Calculated properties

We ran LDA on copper replacing germanium in Sc₂CoAl₄Ge₂ (space group I4/mmm, no. 139) (1 out of 8) and found that its average DOS within approximately ±0.4 eV of the Fermi level is 0.376 states/eV per atom.